Formula	Space group	System	Method	d_max from F to its first coordination shell [Å]	Change in cell volume [%]
F	Fmmm	P = 4 GPa	HSE06+D3	1.386	-24.53